Calculated properties

According to r²SCAN, SrCd5Bi4 (space group P-3m1) has a density of 7.944 g/cm³, a mean distance to the nearest neighbour of 3.058 Å, a lattice constant a of 4.758 Å, a lattice constant c of 15.84 Å and a mean distance from the Cd site to its first shell of neighbours of 3.119 Å.
According to HSE12, an ultrathin sheet of SeSn2Te has an electron affinity of 3.4 eV.
At the GGA-PBEsol level, MnFe11Pt4Pd2Ni2 (space group I4mm) shows an energy of formation of 0.0 eV/atom.
At the r²SCAN level, PtPd2Al (space group Fmmm) (-2% uniaxial strain along [100]) shows a computed band gap of 0.0 eV.
At the LDA (VWN) level, A15 AuV3 (space group Pm-3n, no. 223) shows a density of states within about 0.2 eV of the Fermi level of 1.798 states/eV per atom.
At the MACE-MPA-0 (machine-learned potential) level, intermetallic Co2PtCu4Al3 (space group P3m1, no. 156) (remark: without LO-TO splitting) shows a top optical phonon of 361 cm-1.
At the HSE level, Mg2CuGaSe4 (magnesium copper gallium selenide) (space group I-4, no. 82) (at 6 GPa) shows a computed band gap of 2.6 eV.
According to GGA-PBEsol, intermetallic MnFePt2Ni4 (space group Pmm2, no. 25) has a density of states within about 0.2 eV of the Fermi level of 0.857 states/eV per atom, a spin polarisation near the Fermi level of -17.98 % and a largest spin moment on one atom of 3.355 μB.
According to HSE, AsIn4P2Sb (space group Pmm2, no. 25) has a computed band gap of 0.3 eV.
At the DFT-LDA level, Ge3Si3Sn4 (space group Imm2, no. 44) (-3% biaxial strain in the (001) plane) shows a volume of 24 Å³/atom.
According to HSE, intermetallic CaPt2Au4 (space group I4/mmm, no. 139) (-1.2% uniaxial strain along [110]) has a density of states within about 0.2 eV of the Fermi level of 0.284 states/eV per atom, an energy relative to the unstrained cell of 1.351 meV/atom and a uniaxial stress, positive in tension of -1.950 GPa.
At the AM05 level, YHfPt6 (space group P4/mmm) (remark: doubtful: it includes the strain energy of another functional's geometry) shows an energy of formation of -1.0 eV/atom.